## NbVMo14 (Cmmm)
DFT-r2SCAN results
smallest molybdenum–molybdenum separation d_min: 2.71 Å
dNN(Nb–Mo): 2.73 Å
dNN(V–Mo): 2.73 Å

## Co2NaRb3Br8 (P-3m1)
r2SCAN+U+rVV10 results
dNN(Co–Br): 2.36 Å
dNN(Na–Br): 2.84 Å
dNN(Rb–Br): 3.25 Å